crystal & space group & case & theory & remark & result & measured \\
\hline
NbNaK₂O₄ & No. 82 & - & PBEsol & - & C33 28.73 GPa; C44 19.66 GPa; Hill-averaged Poisson ratio 0.359; longitudinal wave speed cL in a polycrystal 4.007 km/s; transverse acoustic velocity vT in polycrystalline form 1.880 km/s; Debye temperature from elastic constants 236.4 K & - \\
calcite calcium carbonate & - & +0.75% biaxial strain in the (10-10) plane & r²SCAN & - & lattice parameter a 5.004 angstrom; lattice parameter c 17.09 angstrom; mass density 2.672 g/cm³; avg. NN distance rNN 1.507 angstrom; shortest center-to-vertex distance in the Ca coordination polyhedron 2.366 angstrom; largest Ca–ligand distance in the first coordination shell 2.374 angstrom & unstrained CaCO3 (calcite, R-3c): a = 4.989, c = 17.062 Å (299 K, X-ray powder diffraction), density 2.711 g/cm³ (specific gravity) \\
AuNO₂F₆ & No. 10 & - & B3LYP & - & computed minimum direct band gap 4.390 eV & - \\
CaSc2Te3 & P-3m1 & on the lattice of CaY2Te3 & r²SCAN & - & ρ0 × λ (∥ c) 247.7 10⁻¹⁶ Ω m² & - \\
BaSrSbCl & R3m & - & r²SCAN & - & V/N 37.6 Å³/atom & - \\
CsCl-type RuSc & - & - & PBEsol & - & computed Eg 0.00 eV & - \\
CuPN₂ & No. 122 & +2.25% uniaxial strain along [110] & SG4 & - & E(ε) − E(0) 3.745 meV atom⁻¹; uniaxial stress σ (positive in tension) 5.704 GPa & - \\
CuWTi₂ & No. 123 & on the lattice of Ti2WAl & PBEsol & - & computed Eg 0.00 eV & - \\
Zn₃AuPd₂ & No. 123 & - & r²SCAN & - & average DOS within approximately ±0.2 eV of the Fermi level 0.287 states/eV per atom & - \\
In₂Sc₄C & No. 139 & - & PBEsol & - & ΔHf -0.48 eV/atom & - \\
SiGe & No. 51 & +3% biaxial strain in the (010) plane & GFN1-xTB (tight binding) & - & E(ε) − E(0) 17.94 meV atom⁻¹; average in-plane stress (tensile positive) 3.989 GPa & - \\
Ti₃GeN₂ & No. 194 & - & rev-vdW-DF2 & doubtful: it includes the strain energy of another functional's geometry & ΔHf -1.53 eV/atom & - \\
FeGaSi & F-43m & - & RPA@PBEsol & doubtful: it includes the strain energy of another functional's geometry & ΔHf 0.03 eV/atom & - \\
Ag₅ScSr & No. 119 & - & HSE06 & - & ΔHf -0.15 eV/atom & - \\
HfSc₂C₂ & No. 71 & - & PBEsol & - & ΔHf -0.62 eV/atom & - \\
AuNaK₂O & No. 123 & - & SOGGA11 & - & compression modulus 15 GPa & - \\
Zn5STe4 & R3m & - & r²SCAN & without LO-TO splitting & top zone-centre optical mode 306 cm⁻¹ & - \\
potassium azide & No. 166 & - & GW (G0W0 from HSE06) & - & computed minimum direct band gap 7.652 eV & - \\
W₂ZrSi₂ & No. 127 & - & WC & - & average DOS within approximately ±0.2 eV of the Fermi level 0.658 states/eV per atom & - \\
Al₂InN₃ & No. 119 & -3% uniaxial strain along [110] & r²SCAN & - & average strain perpendicular to the loading direction 1.121 % & - \\
Be₂Li₃NaS₄ & No. 8 & - & optB88-vdW & doubtful: it includes the strain energy of another functional's geometry & ΔHf -1.34 eV/atom & - \\
Ga₂AsSb & No. 25 & - & r²SCAN & - & lattice parameter a 4.179 angstrom; length of lattice vector b 12.56 angstrom; lattice parameter c 5.868 angstrom; mass density 5.434 g/cm³; avg. NN distance rNN 2.514 angstrom & - \\
Al₂RaH₆ & No. 160 & - & PET-MAD-S 1.6 (machine-learned potential) & - & V/N 19.0 Å³/atom & - \\
AlB₃Sb₂As₂ & No. 8 & - & PET-OMat-S (machine-learned potential) & - & longitudinal wave speed cL in a polycrystal 5.519 km/s; transverse acoustic velocity vT in polycrystalline form 3.163 km/s; Debye temperature from elastic constants 395.3 K & - \\